First-principles data

Q: What does CHGNet 0.3.0+D3(BJ) (machine-learned potential) give for GePBr (P6_3mc) (at 1 GPa)?
A: The lowest ω_opt(Γ) (< 0 if imaginary) is 17.61 cm⁻¹.

Q: What does SOGGA give for Y4AgAuZn2 (Pmm2)?
A: The cell volume per atom is 22.0 Å³/atom.

Q: What does r²SCAN give for Cu2HgSnSSe3 (Amm2)?
A: The average DOS within approximately ±0.4 eV of the Fermi level is 0.286 states/eV per atom and the E − E(Cm ordering) is 54.05 meV atom⁻¹.

Q: What does PBEsol give for Mn5Sn2Si (Cmmm)?
A: The crystal density is 8.663 g/cc, the average nearest-neighbor distance ⟨dNN⟩ is 2.501 Å, the lattice constant a is 5.930 Å, the b-axis lattice constant is 11.78 Å, the c-axis length is 5.930 Å and the mean first-shell distance ⟨R⟩ for the Mn site is 2.657 Å.

Task: estimate the HSE06+D3 result for Sr2SI2 (R-3m).
Answer: elastic tensor component C33 16.84 GPa, elastic tensor component C44 4.25 GPa and Poisson's ratio νH in the Hill approximation 0.262

Q: What does PET-OMAD-S (machine-learned potential) give for Ge2SiN4 (I-42d) (under uniaxial strain of +1% in the [001] direction)?
A: The strain energy per atom is 0.560 meV atom⁻¹ and the uniaxial stress (tension positive) is 1.696 GPa.

Q: What does LDA give for CuInBr4 (C2/m)?
A: The calculated VBM–CBM gap is 0.32 eV.

Task: estimate the CHGNet 0.3.0 (machine-learned potential) result for Mg2Zr2Mn (I4/mmm) (under uniaxial strain of -2% in the [110] direction).
Answer: strain energy per atom 1.058 meV atom⁻¹ and uniaxial stress (tension positive) -0.669 GPa

Q: What does r²SCAN give for CaZnGe2O6 (R-3)?
A: The G_Hill is 62.01 GPa, the isotropic Young's modulus in the Voigt–Reuss–Hill (VRH) scheme is 159.2 GPa, the elastic tensor component C11 is 304.8 GPa, the elastic tensor component C12 is 108.7 GPa and the elastic tensor component C13 is 38.87 GPa.

Q: What does PBEsol give for NpFe2Si2 (I4/mmm) (+1.5% biaxial strain in the (001) plane)?
A: The out-of-plane strain normal to (001) is -1.257 %.

Q: What does LDA give for TaMoCo3Cu (R3m) (remark: doubtful: the result may owe much to the strain of another method's geometry)?
A: The net magnetization is 0.31 μB per atom.

Q: What does HSE06 give for Pb4Cd2Te5Se (C2/m) (-1% biaxial strain parallel to (001))?
A: The cell volume per atom is 31.3 Å³/atom.

Q: What does r2SCAN+rVV10 give for In4Sb2Se9 (Cm) (remark: doubtful: it includes the strain energy of another functional's geometry)?
A: The formation energy per atom is -0.54 eV/atom.

Q: What does PET-OMat-S (machine-learned potential) give for NbGa12 (Im-3)?
A: The G_Hill is 16.39 GPa, the isotropic Young's modulus in the Voigt–Reuss–Hill (VRH) scheme is 45.26 GPa, the elastic tensor component C11 is 82.54 GPa, the elastic tensor component C12 is 53.77 GPa, the elastic tensor component C44 is 17.88 GPa and the Poisson's ratio νH in the Hill approximation is 0.381.

Task: estimate the PBEsol result for In2ZrBr2I4 (C2/m).
Answer: calculated direct gap Eg,dir 1.563 eV

Q: What does HSE06+D3 give for Ga7AlTe2Se6 (P3m1) (at 4 GPa)?
A: The ΔV/V0 is -10.87 %.